First-principles data

formula	symmetry	case	method	remark	log10 of the equilibrium defect concentration per lattice site at 400 °C
Ru	No. 194	V_Ru	RPBE + dilute-defect thermodynamics with r2SCAN vibrations	the same calculation in r2SCAN missed its lab check on diffusion in compounds, but not in pure metals	-19.0